Simulation summary

With r²SCAN, we obtain for NbTi<sub>3</sub>C<sub>4</sub> (space group I4/mmm, tetragonal) an E<sub>form</sub> of -0.93 eV/atom.

Calculations on Tl<sub>4</sub>Pd<sub>3</sub>Cs<sub>3</sub> (space group R-3m, rhombohedral) with r²SCAN yield an E<sub>form</sub> of -0.05 eV/atom.

Calculations on AgPd<sub>2</sub>Sc (space group Fm-3m, cubic) with GGA-PBE yield an E<sub>form</sub> of -0.62 eV/atom.

With r²SCAN, we obtain for Ba<sub>2</sub>SbAs (space group P2<sub>1</sub>2<sub>1</sub>2<sub>1</sub>, orthorhombic) an E<sub>form</sub> of -1.24 eV/atom.

With r²SCAN, we obtain for Mn<sub>3</sub>SrO<sub>6</sub> (space group C2, monoclinic) an E<sub>form</sub> of -2.33 eV/atom.

With r2SCAN+rVV10, we obtain for AgBr<sub>2</sub> (space group I-4, tetragonal) an E<sub>form</sub> of -0.21 eV/atom.

Calculations on RhMnY<sub>2</sub>O<sub>6</sub> (space group P2<sub>1</sub>/c, monoclinic) with GGA-PBE yield an E<sub>form</sub> of -2.38 eV/atom.

With HSEsol, we obtain for Be<sub>2</sub>SeS (space group I-42d, tetragonal) an E<sub>form</sub> of -1.08 eV/atom.